Computed values

compound; method; remark; result
amorphous ZnO–In2O3–SiO2–Al2O3 (57.5 mol% ZnO, 19.4 mol% In2O3, 17.5 mol% SiO2, 5.6 mol% Al2O3); r²SCAN+rVV10; a learned potential made the glass; "density 5.252 g/cc; E 90.2 GPa; mean cation coordination number 4.59; average bond length 1.988 Å; ΔE_form -2.03 eV/atom"
Zr80Hf10P10 glass; DFT (r2SCAN); a learned potential made the glass; "density 7.083 g/cc; mean coordination number ⟨r⟩ 12.0; average bond length 3.148 Å; ΔE_form -0.214 eV/atom"
amorphous Fe61P24Ga15; DFT (r2SCAN); a learned potential made the glass; "density 6.997 g/cc; mean coordination number ⟨r⟩ 11.5; average bond length 2.575 Å; ΔE_form -0.123 eV/atom"
amorphous SnO2-In2O3-Ga2O3 (molar ratio 62.1:22.1:15.9); r²SCAN+rVV10; a learned potential made the glass; "density 6.436 g/cc; E 118 GPa; mean cation coordination number 5.54; average bond length 2.065 Å; ΔE_form -1.81 eV/atom"
amorphous Ga12As11.5Sb24Se52.5 (at.%); a learned potential; -; "density 5.039 g/cc; atomic density 34.62 atoms/nm³; average coordination 2.867"
amorphous Co82Nb18; DFT (r2SCAN); a learned potential made the glass; "density 8.898 g/cc; mean coordination number ⟨r⟩ 12.6; average bond length 2.592 Å; ΔE_form 0.0804 eV/atom"
amorphous W72Ti22Co6; DFT (r2SCAN); a learned potential made the glass; "density 15.04 g/cc; mean coordination number ⟨r⟩ 12.8; average bond length 2.868 Å; ΔE_form 0.279 eV/atom"
amorphous HfO2-ZrO2 (molar ratio 65:35); r²SCAN+rVV10; a learned potential made the glass; "density 7.969 g/cc; E 141 GPa; mean cation coordination number 6.32; average bond length 2.110 Å; ΔE_form -3.69 eV/atom"
amorphous In2O3-WO3 (molar ratio 73.9:26.1); r²SCAN+rVV10; a learned potential made the glass; "density 7.008 g/cc; E 101 GPa; mean cation coordination number 5.67; average bond length 2.122 Å; ΔE_form -1.89 eV/atom"
amorphous In57Si25W18 oxide; r²SCAN+rVV10; a learned potential made the glass; "density 5.775 g/cc; E 84.9 GPa; mean cation coordination number 5.13; average bond length 1.999 Å; ΔE_form -2.19 eV/atom"
Zr72Al16Cu12 glass (at.%); DFT (r2SCAN); a learned potential made the glass; "density 6.217 g/cc; mean coordination number ⟨r⟩ 12.2; average bond length 3.080 Å; ΔE_form -0.0944 eV/atom"
amorphous ZnO–Ga2O3 (85.7 mol% ZnO, 14.3 mol% Ga2O3); r²SCAN+rVV10; a learned potential made the glass; "density 5.410 g/cc; E 93.1 GPa; mean cation coordination number 4.22; average bond length 1.957 Å; ΔE_form -1.67 eV/atom"
amorphous Hf90Al10 oxynitride with 16% N; r²SCAN+rVV10; a learned potential made the glass; "density 9.122 g/cc; E 149 GPa; mean cation coordination number 6.00; average bond length 2.089 Å; ΔE_form -3.32 eV/atom"
amorphous In20Ge17Te63 (at.%); r²SCAN+rVV10; a learned potential made the glass; "density 5.653 g/cc; E 24.9 GPa; mean coordination number ⟨r⟩ 3.03; average bond length 2.801 Å; ΔE_form -0.132 eV/atom"
amorphous Ge26Si26Se48; r²SCAN+rVV10; a learned potential made the glass; "density 3.933 g/cc; E 29.6 GPa; mean coordination number ⟨r⟩ 3.03; average bond length 2.396 Å; ΔE_form -0.185 eV/atom"
amorphous ZnO-MgO (molar ratio 78:22); r²SCAN+rVV10; a learned potential made the glass; "density 4.890 g/cc; E 86.0 GPa; mean cation coordination number 4.06; average bond length 1.976 Å; ΔE_form -1.79 eV/atom"
amorphous Zr57Al43 oxide; r²SCAN+rVV10; a learned potential made the glass; "density 4.590 g/cc; E 139 GPa; mean cation coordination number 5.62; average bond length 2.011 Å; ΔE_form -3.47 eV/atom"
amorphous W21Te79 oxide; r²SCAN+rVV10; a learned potential made the glass; "density 5.869 g/cc; E 44.1 GPa; mean cation coordination number 4.36; average bond length 1.943 Å; ΔE_form -1.39 eV/atom"
amorphous SiO2–MgO (95 mol% SiO2, 5 mol% MgO); r²SCAN+rVV10; a learned potential made the glass; "density 2.243 g/cc; E 72.4 GPa; mean cation coordination number 4.00; average bond length 1.640 Å; ΔE_form -2.97 eV/atom"
amorphous SiO2–Al2O3 (82.4 mol% SiO2, 17.6 mol% Al2O3); r²SCAN+rVV10; a learned potential made the glass; "density 2.410 g/cc; E 78.0 GPa; mean cation coordination number 4.02; average bond length 1.657 Å; ΔE_form -3.00 eV/atom"
amorphous Ge22S78 (at.%); r²SCAN+rVV10; a learned potential made the glass; "density 2.386 g/cc; E 10.3 GPa; mean coordination number ⟨r⟩ 2.44; average bond length 2.188 Å; ΔE_form -0.164 eV/atom"
Zr45Ni44P11 glass (at.%); DFT (r2SCAN); a learned potential made the glass; "density 7.259 g/cc; mean coordination number ⟨r⟩ 11.8; average bond length 2.823 Å; ΔE_form -0.548 eV/atom"
amorphous Hf53Al47 oxynitride with 23% N; r²SCAN+rVV10; a learned potential made the glass; "density 7.192 g/cc; E 163 GPa; mean cation coordination number 5.30; average bond length 2.005 Å; ΔE_form -3.00 eV/atom"
amorphous Ge16Si20Te64 (at.%); r²SCAN+rVV10; a learned potential made the glass; "density 4.775 g/cc; E 19.4 GPa; mean coordination number ⟨r⟩ 2.73; average bond length 2.592 Å; ΔE_form 0.0310 eV/atom"
Co82B18 glass (at.%); DFT (r2SCAN); a learned potential made the glass; "density 8.416 g/cc; mean coordination number ⟨r⟩ 12.2; average bond length 2.414 Å; ΔE_form 0.0540 eV/atom"
amorphous Al2O3–B2O3 (65 mol% Al2O3, 35 mol% B2O3); r²SCAN+rVV10; a learned potential made the glass; "density 2.808 g/cc; E 121 GPa; mean cation coordination number 4.12; average bond length 1.702 Å; ΔE_form -2.96 eV/atom"
amorphous Ge32Sb10Te58; a learned potential; -; "density 5.668 g/cc; atomic density 31.19 atoms/nm³; average coordination 3.085"
amorphous Ta74Te26 oxide; r²SCAN+rVV10; a learned potential made the glass; "density 6.925 g/cc; E 72.8 GPa; mean cation coordination number 5.21; average bond length 1.952 Å; ΔE_form -2.57 eV/atom"
Fe68Co22B10 glass (at.%); DFT (r2SCAN); a learned potential made the glass; "density 7.733 g/cc; mean coordination number ⟨r⟩ 12.5; average bond length 2.520 Å; ΔE_form 0.0599 eV/atom"
amorphous Co56B19P25 (at.%); DFT (r2SCAN); a learned potential made the glass; "density 7.048 g/cc; mean coordination number ⟨r⟩ 10.2; average bond length 2.333 Å; ΔE_form -0.158 eV/atom"
amorphous Ti66W22Nb12 oxide; r²SCAN+rVV10; a learned potential made the glass; "density 4.709 g/cc; E 85.8 GPa; mean cation coordination number 5.45; average bond length 1.917 Å; ΔE_form -2.94 eV/atom"
amorphous Hf0.59Sc0.41O1.54N0.17; r²SCAN+rVV10; a learned potential made the glass; "density 7.591 g/cc; E 148 GPa; mean cation coordination number 6.13; average bond length 2.114 Å; ΔE_form -3.54 eV/atom"